DFT results

rhombohedral ZnBe$_{3}$Mo$_{4}$N$_{8}$ (R3m)
functional: DFT-r2SCAN
volume: 9 Å³ per atom